Computed values

Compound, Space group, Case, Functional, Remark, Result
amorphous Ga-Zn mixed oxide with a molar Ga-to-Zn ratio of 2:1, -, "Ga atom (bonded to 4 O; 2.75 Å from the defect) at interstitial H (charge +1; as a hydroxyl; nearest metals Ga at 2.5 Å, Ga at 2.6 Å, Ga at 2.7 Å, Zn at 2.9 Å and Ga at 2.9 Å)", r2SCAN, such values missed their lab check; a learned potential made the glass; includes a lasting rearrangement of the glass, ⁷¹Ga quadrupolar coupling constant C_Q 7.4 MHz; EFG asymmetry parameter η 0.53
zincblende GaP, -, "complex formed by Si on the Ga site and the Ga vacancy (Si_Ga–V_Ga), in its lowest form at each charge", HSE06, the spin is unsure; not checked against measurements, "(0/-1) charge transition level above the VBM at -1.5% hydrostatic volume change 0.567 eV; (0/-1) charge transition level above the VBM at +1.5% hydrostatic volume change 0.608 eV; (0/-1) transition level above the valence band maximum under +2% biaxial (001) in-plane strain, for the lowest-energy orientation 0.521 eV; defect level E(0/-1) − Ev in the most stable orientation, uniaxially stressed along [110] to -1% strain 0.510 eV; defect level E(0/-1) − Ev in the most stable orientation, uniaxially stressed along [110] to +1% strain 0.577 eV"
surface reaction H2O_ads → OH_ads + H_ads on Mo(110) with 1.8 × 10¹⁴ cm⁻² of preadsorbed CH2CHCHCH2, -, 1.12 nm² cell, RPBE//rev-vdW-DF2, the layer has a lower arrangement that the search missed, "barrier height from the adsorbed reactant to the transition state 0.50 eV; Ea of the reverse step, with the products adsorbed apart as the reference 1.68 eV; ETS(covered) − ETS(clean), both relative to the gas phase 0.09 eV"
gaseous Pt(CO)3(SMe2), -, name: tricarbonyl(dimethyl sulfide)platinum, r2SCAN-D4//ωB97X-D3(BJ), not checked against measurements, vertical ionization potential 7.90 eV; adiabatic ionization potential 7.45 eV; adiabatic EA (anion relaxes to weakly associated fragments) 1.33 eV; negative-ion vertical detachment energy (ion made up of loosely held fragments) 1.82 eV
interstitial W in amorphous LaAlO3, -, "charge +1, Fermi level at mid-gap, mean over cells' lowest sites", PBEsol on r2SCAN geometries, not checked against measurements; a learned potential made the glass, E_sol vs. bulk W 3.85 eV; E_sol vs. isolated W atom -5.29 eV
"hydroxylated α-cristobalite SiO2(101) (single silanols, 4.9 OH/nm²)", -, "band of the Si-O stretch of O bonded to Mo and Si (mixed with the Si-O stretch of OH bonded to Si; Mo-O stretch of O bonded to Mo and Si; one mode per cell) at the reacting site after the step O-MoCl4* + N2H4 → O-MoCl3(NHNH2)* + HCl (earlier: MoCl5 binds at O-H and loses Cl as HCl), 1.6 nm² cell", PBEsol, such values missed their lab check in r2SCAN+rVV10; the product may have lower forms, ω_harm 980 cm-1
"Ir(Me-amd)(CO)2 + H2O → IrH(Me-amd)(OH)(CO)2 (oxidative addition, gas phase)", -, "Me-amd: N,N'-dimethylacetamidinate", ωB97M-V//ωB97X-D3(BJ), -, Eckart tunnelling factor κ at 100 °C for the highest TS 4.5; Eckart tunnelling factor κ at 200 °C for the highest TS 2.3; Eckart tunnelling factor κ at 300 °C for the highest TS 1.7; Eckart tunnelling factor κ at 400 °C for the highest TS 1.5
4H-SiC, P63mc, "P on C's site next to vanadium (V, which isn't a vacancy) on Si's site, in its lowest form at each charge", DD-r2SCAN, not checked against measurements, "minimum principal component of the elastic dipole tensor, charge state +2, Fermi level at the valence band maximum (positive for expansion) -0.3 eV; middle eigenvalue of the elastic dipole tensor, charge state +2, EF at the valence band maximum (positive for lattice expansion) 25.8 eV; elastic dipole tensor, max. principal value (q = +2, EF at VBM, > 0 for expansion) 25.8 eV"
glassy phosphosilicate network of composition Si32P4O74 with 0.125 P atoms per Si, -, "reaction Si-O + H2S → Si-SH + H-O of one molecule with one Si-O bond, at one 1.62 Å bond picked as typical, with the attacked Si bonded to 4 O, and the leaving O to 2 Si at an angle of 141° to the bond, in the product", r2SCAN+rVV10, the glass is a bond-switching model; other bonds change too, net atomic charge on the attacked Si (Bader) 3.13 e; atoms-in-molecules (AIM) net charge of the leaving oxygen -1.51 e; atoms-in-molecules (AIM) net charge of the molecule's sulfur -0.59 e; QTAIM charge of the transferred H atom 0.70 e
NbN, P-6m2, "dissolved Au, rich limits set by the pure elements or spontaneous vacancies, ignoring other compounds", RPBE on r2SCAN geometries, the same calculation in r2SCAN missed its lab check, "Q (V_Nb mechanism, equilibrium, Nb-rich, from the most stable site) 5.22 eV; Q (V_Nb mechanism, equilibrium, N-rich, from the most stable site) 3.31 eV"
amorphous Ga-Zn mixed oxide with a molar Ga-to-Zn ratio of 1:5, -, "Zn atom (neighbours O at 1.92, 1.97, 1.99 and 2.04 Å; nearest metal Ga at 2.87 Å; 5.03 Å from the defect) at an O vacancy holding one H (charge 0; as H on metal; the missing O was bonded to 1 Ga and 2 Zn; nearest metals Ga at 1.8 Å, Zn at 1.9 Å, Zn at 1.9 Å, Zn at 3.2 Å and Zn at 3.3 Å)", HSE06 on r2SCAN geometries, a learned potential made the glass; it may ionize in a larger cell; this form is never the stable one in HSE06, s contribution to the local spin moment in the PAW sphere 0.003 electrons; p component of the local spin magnetization in the PAW sphere 0.002 electrons; d-orbital spin population in the atom's PAW sphere 0.001 electrons
Ir(acac)(CO)2(a) → Ir(CH3C(O)CC(CH3)O)(CO)2(a) + H(a) over Ir(111) with 23.0 nm⁻² of preadsorbed B, -, "1.61 nm² cell, acac: acetylacetonate", rev-vdW-DF2, the layer has a lower arrangement that the search missed; the search may have missed a lower arrangement of the layer, "C–H distance in the transition state, breaking bond 1.72 Å; ν‡ (magnitude of the imaginary frequency, fixed slab) 1235 cm-1; net atomic Bader charges summed over the adsorbate in the transition state -1.19 e; zero-point vibrational energy correction to the forward reaction barrier -0.19 eV"